Calculated properties

Q: What does DFT-r2SCAN give for ordered Mg<sub>0.4</sub>Zn<sub>0.6</sub>S [Imm2, orthorhombic] (+0.5% uniaxial strain parallel to [010])?
A: The conduction-band effective mass is 0.23 m_e.

Task: estimate the rMS-RPBEl result for GaFeMn<sub>6</sub>C<sub>2</sub> [Fm-3m, cubic].
Answer: DOS near E<sub>F</sub> (about ±0.2 eV) 0.430 states/eV per atom, spin polarisation in the vicinity of the Fermi level -50.44 % and largest on-site spin moment 3.049 Bohr magnetons

Task: estimate the PET-OMat-S (machine-learned potential) result for ordered Ti<sub>1.5</sub>Zr<sub>0.5</sub>BiP [P3m1, trigonal].
Answer: arithmetic mean of the Voigt and Reuss shear moduli 54.26 GPa, VRH Young's modulus 138.2 GPa, C<sub>11</sub> 151.1 GPa, C<sub>12</sub> 66.78 GPa, C<sub>13</sub> 79.27 GPa and C<sub>33</sub> 165.9 GPa

In the lab, unstrained InS (orthorhombic, Pnnm) shows a band gap of 2.07 eV (4.2 K).
Q: What does DFT-HSE06 give for InS [Pnnm] (+4.5% shear strain between [010] and [001])?
A: The computed E<sub>gap</sub> is 2.21 eV.